{"formula": "reaction Ti(N(CH3)2)2Cl2* → Ti(N(CH3)2)Cl2* + N(CH3)2* on Al-terminated γ-TiAl(110) precovered with 6.6 H per nm²", "case": "in-plane cell area 1.37 nm²", "xc": "harmonic transition-state theory on optB88-vdW//rev-vdW-DF2", "remark": "the same calculation in rev-vdW-DF2 missed its lab check on clean surfaces' barriers; counts from the reactant's rearranged layer; may be too fast, as any rise to the separated fragments isn't counted", "base-10 logarithm of the reaction probability per incident gas molecule at 300 °C, if not blocked by the layer": 0.0}
{"formula": "near-surface diffusion of atomic B into the Rh(100) slab", "case": "B at 1.7 at./nm², from its strongest binding site on the surface to its strongest within 2.15 Å below it", "xc": "r2SCAN+rVV10 + harmonic transition-state theory on rescaled rev-vdW-DF2 geometries and vibrations", "remark": "not checked against measurements", "lg(k/s⁻¹) at 200 °C": -1.7, "lg(k/s⁻¹) at 300 °C": 0.9, "lg(k/s⁻¹) at 400 °C": 2.7}
{"formula": "Ir in place of one Ru atom in the top plane of the Ru(0001) surface", "xc": "r2SCAN+rVV10 on rescaled rev-vdW-DF2 geometries", "remark": "the same calculation in rev-vdW-DF2 missed its lab check on pure metals", "Ir_Ru defect formation energy with chemical potentials from solid Ir and solid Ru [eV]": -0.36, "segregation energy relative to the equivalent site 4.2 Å below the surface (negative if this site is favored) [eV]": -0.11}
{"formula": "In2O3 in the amorphous state", "case": "In atom (neighbours O at 2.04, 2.07, 2.19, 2.19 and 2.30 Å; nearest metal In at 3.01 Å; 3.29 Å from the defect) at an O vacancy (charge +2; the missing O was bonded to 3 In; nearest metals In at 2.3 Å, In at 2.4 Å, In at 3.3 Å, In at 3.4 Å and In at 4.0 Å)", "xc": "LAK on r2SCAN geometries", "remark": "such values missed their lab check, which had only other elements; a learned potential made the glass; includes a lasting rearrangement of the glass", "¹¹⁵In nuclear quadrupole coupling constant (C_Q) [MHz]": 284, "asymmetry parameter of the nuclear quadrupole interaction": 0.83}
{"formula": "MgAl2O4 in the amorphous state", "case": "reaction Al-O + HF → Al-F + H-O of one molecule with one Al-O bond, at one 1.75 Å bond picked for a low product, with the attacked Al bonded to 4 O, and the leaving O to 2 Al and 1 Mg at angles of 96° and 132° to the bond, in the product", "xc": "r2SCAN+rVV10", "remark": "a learned potential made the glass; other bonds change too; the molecule falls apart with no barrier; the attacked bond doesn't fully break", "net Bader charge of the aluminum atom under attack [e]": 2.50, "QTAIM charge of the leaving O atom [e]": -1.53, "Bader effective charge of the F atom originating from the molecule [e]": -0.91, "Bader charge on the transferred H atom [e]": 0.65}
{"formula": "fluorinated α-Al2O3(1-102) with 8.2 terminal F and 8.2 bridging F per nm²", "case": "recoil ejection of AlF3 from the surface, AlF3 incl. shared ligands, outward surface-normal kick, 3 Al-O, 4 F-Al surface bonds, Al 1.57 Å below the top atom, 1.22 nm² cell, 0 K", "xc": "r2SCAN meta-GGA", "pre-kick mean Al-O bond length to the surface [Å]": 1.98, "pre-kick mean F-Al bond length to the surface [Å]": 1.95, "mean Al–F bond distance within the group prior to the kick [Å]": 1.84, "net Bader (AIM) charge on the group in the pre-recoil state [e]": -0.09, "Bader partial charge on the recoil aluminum atom before it is kicked [e]": 2.52, "mean Bader charge on the bonded Al neighbors before the kick [e]": 2.51}
{"formula": "BAs (space group F-43m) doped with O to 1.1×10²¹ cm⁻³ (3.12% substitution of As)", "case": "neutral dopant superlattice, r2SCAN cell parameters of the undoped host, mm2 (C_2v) symmetry at the dopant, SOC excluded", "xc": "LAK on r2SCAN geometries", "remark": "not checked against measurements; another form is close in energy, and other methods may prefer it", "shift on doping of the fourth-lowest level into which the valence band edge splits (majority spin) [eV]": 0.855, "spectral weight of the fourth-lowest level into which the valence band edge splits (majority spin) [%]": 11}
{"formula": "amorphous ternary oxide containing gallium and zinc in a mole ratio of 1 to 1", "case": "Zn atom (bonded to 3 O and 1 H; to 4 O without the defect; 2.10 Å from the defect) at an O vacancy holding one H (charge +1; as H on metal; the missing O was bonded to 1 Ga and 3 Zn; nearest metals Ga at 1.9 Å, Zn at 2.1 Å, Zn at 2.7 Å, Ga at 2.8 Å and Zn at 3.1 Å)", "xc": "LAK on r2SCAN geometries", "remark": "such values missed their lab check; a learned potential made the glass", "zinc-67 quadrupolar coupling C_Q [MHz]": 49.7}
{"formula": "hexagonal BN", "case": "Mg_B–C_N, at the measured lattice, charge 0, atom: C with 2 B at 1.47 Å and 1 Mg at 2.11 Å, part of the defect", "xc": "PBEsol ΔSCF on r2SCAN geometries", "remark": "such values missed their lab check; less sure, as charge may have moved towards the hole", "C 1s core-level binding energy shift relative to substitutional C on the N site in charge state -1 [eV]": 3.32}
{"formula": "cristobalite-like GeSe2", "sg": "I-42d", "case": "Rh on Ge's site", "xc": "DD-RSH-CAM", "shortest Rh–Se bond length, q = -3 [Å]": 2.38, "Rh dopant offset from the lattice site at q = -3 [Å]": 0.59}
{"formula": "diamond-cubic Ge", "sg": "Fd-3m", "case": "H_i–V_Ge, at the measured lattice, charge 0, spin 1/2, about Cs symmetry, nucleus: H with 1 Ge at 1.54 Å, part of the defect, 2.75 Å from the atom with the most spin", "xc": "r2SCAN on HSE06 geometries", "remark": "probably depends on the cell's size; sensitive to the k-mesh", "net unpaired spin inside the atomic Voronoi polyhedron [electrons]": 0.029}
{"formula": "isolated HfO2(100) slab of 8 cation layers cleaved from the bulk polar orthorhombic Pmn21 phase", "case": "indexed in a 3.4 × 5.1 × 3.8 Å basis, double-sided H2O adsorption, 2 per side per 39 Å² cell", "xc": "r2SCAN on r2SCAN+rVV10 geometries", "remark": "the same calculation in r2SCAN+rVV10 missed its lab check", "surface energy σ (mean of both faces, relative to the crystal and free H2O at 0 K) [J/m^2]": 0.28, "adsorption energy per H2O relative to the bare film (negative if favorable) [eV]": -2.021}
{"formula": "diamond cubic Si", "sg": "Fd-3m", "case": "Te_Si–Sb_Si, ground-state configuration in each charge state", "xc": "r2SCAN meta-GGA", "remark": "the pair may not be bound", "ε(+2/+1) − E_v [eV]": 0.08, "shift per unit pressure of the (+2/+1) defect level measured from the valence band edge, E_T − E_V [meV/GPa]": -10, "pressure coefficient of the energy separation from the (+2/+1) level up to the CBM [meV/GPa]": -7}
{"formula": "initially bare Ag(111), after adsorbing 1.2 S per nm²", "case": "reaction H2S(g) → S(surface) + H2(g), 0.86 nm² cell", "xc": "rev-vdW-DF2//r2SCAN+rVV10", "remark": "r2SCAN+rVV10 missed its lab check", "average reaction energy from zero to this coverage [eV]": -0.49}
{"formula": "the gas-phase dissociation SeCl(NHtBu) → Se(NHtBu) + Cl", "xc": "B2GP-PLYP-D3(BJ)//ωB97X-D3(BJ)", "remark": "not checked against measurements", "energy required to break the bond at T = 0 K [eV]": 2.48}
{"formula": "amorphous ternary oxide containing indium and gallium in a mole ratio of 1 to 1", "case": "In atom (bonded to 5 O; 3.72 Å from the defect) at an O vacancy holding one H (charge -1; as H on metal; the missing O was bonded to 2 In and 1 Ga; nearest metals Ga at 1.9 Å, In at 2.3 Å, In at 2.5 Å, In at 3.6 Å and Ga at 3.7 Å)", "xc": "LAK on r2SCAN geometries", "remark": "such values missed their lab check, which had only other elements; a learned potential made the glass; it may ionize in a larger cell; metals trap two of the electrons, and in HSE06 such forms are almost never as stable as charge +1; the sign means little, as η is near 1", "¹¹⁵In nuclear quadrupole coupling constant (C_Q) [MHz]": 144}
{"formula": "near-interface N_O in an a-SiO2/a-InGaZnO4 stack", "case": "0.8 Å into the amorphous InGaZnO4 from interface 1, at a site bonded to 1 Ga + 1 In + 1 Si, Fermi level at the VBM of amorphous InGaZnO4, against N2 molecules and O2 molecules", "xc": "HISS", "remark": "one site in one model; not checked against measurements", "formation energy for a defect charge of 0 [eV]": 4.70, "formation energy for a defect charge of -1 [eV]": 7.49}
{"formula": "a-InGaZnO4 at a low density of 5.53 g/cm³", "case": "O atom (bonded to 1 In and 2 Ga; 3.47 Å from the defect) at two interstitial H from a split H2 (charge 0; as one H on metal and a hydroxyl; the metals nearest to either H are Zn at 1.7 Å, Zn at 1.7 Å, Zn at 2.3 Å, Ga at 2.4 Å and Ga at 2.6 Å)", "xc": "HSE06 on r2SCAN geometries", "remark": "such values missed their lab check; a learned potential made the glass", "NQCC C_Q for ¹⁷O [MHz]": 5.43}
{"formula": "interstitial oxygen near the 4H-SiC(1-100)/SiO2 interface", "case": "0.0 Å into the 4H-SiC from interface 2, bonded to 2 Si at charge +1, bonded to 2 Si at charge -2", "xc": "TASK", "remark": "one site in one model; one charge is only metastable; the defect moves or rebonds away from this site; the same calculation in HSE06 missed its lab check", "Fermi level above the 4H-SiC VBM at which charge states +1 and 0 have equal formation energy [eV]": -0.20}
{"formula": "InF3(01-12) facet", "case": "ligand transfer F* + Ga(CH3)3 → CH3* + GaF(CH3)2, which hands CH3 to a top In atom (originally bonded to 6 F), surface area of 1.17 nm² per cell", "xc": "r2SCAN+rVV10", "remark": "this method missed its lab check on barriers; a higher saddle may lie on the way; a ligand has nearly transferred in the adsorbed state; a more strongly bound state lies off this path; the barrier may be largely the molecule's release from another site; the saddle may be that of another motion", "overall energy barrier, desorption included (largest energy rise from any state to any later state) [eV]": 1.67}
{"formula": "cubic BAs", "case": "H_i–Si_As, ground-state configuration in each charge state", "xc": "HSE06 hybrid DFT", "remark": "not checked against measurements", "lowest eigenvalue of the elastic dipole tensor in charge state 0 (positive for lattice expansion) [eV]": 1.4, "P_2 (q = 0), elastic dipole tensor eigenvalue with P_1 ≤ P_2 ≤ P_3 (positive for expansion) [eV]": 2.2, "largest eigenvalue of the defect force-dipole tensor at charge 0 (positive when the defect expands the lattice) [eV]": 8.4}
{"formula": "hydrogen atom adsorbed on the Ni/Si termination of NiSi(010)", "case": "axes b < a < c, the most weakly bound atom of an adsorbed layer of 10.4 H atoms/nm² (6 per cell), with the others left on the surface, most stable site", "xc": "rev-vdW-DF2", "lowest of the three vibrational frequencies of H (host atoms fixed) [cm-1]": 438, "vibrational wavenumber of H in the frozen host (intermediate mode of three) [cm-1]": 975, "vibrational wavenumber of H in the frozen host (highest of its three modes) [cm-1]": 1299}
{"formula": "Si vacancy near the interface of nitrided SiO2 on Si0.75Ge0.25(110) strained to Si", "case": "8.5 Å into Si0.75Ge0.25 from interface no. 1, site having 3 Ge and 1 Si atoms as bonding partners", "xc": "TASK", "remark": "one site in one model; one charge is only metastable; the same calculation in HSE06 missed its lab check", "E_t − E_v (+2/+1), Si0.75Ge0.25 [eV]": -0.49, "E_t − E_v (+1/0), Si0.75Ge0.25 [eV]": -0.28, "E_t − E_v (-2/-3), Si0.75Ge0.25 [eV]": 1.04}
{"formula": "amorphous ternary oxide containing indium and gallium in a mole ratio of 1 to 2", "case": "O atom (of a hydroxyl; neighbours Ga at 1.87 Å (which has 4 O), Ga at 1.96 Å (6 O); H at 0.976 Å; 0.98 Å from the defect) at interstitial H (charge +1; as a hydroxyl; nearest metals Ga at 2.4 Å, Ga at 2.5 Å, In at 3.0 Å, Ga at 3.2 Å and Ga at 3.3 Å)", "xc": "r2SCAN ΔSCF", "remark": "a learned potential made the glass; includes a lasting rearrangement of the glass; without the cell's charged background, about 0.2 eV higher per unit of positive charge", "oxygen 1s core-level binding energy minus its mean value in the film without defects [eV]": 1.57}